DFT results

Hf3 O8 Ti1 (I-42m, #121) by r2SCAN with HSE06 band edges (remark: only lower bounds) -> p-type doping limit above the VBM 1.83 eV, n-type Fermi-level limit below the conduction band edge 0.77 eV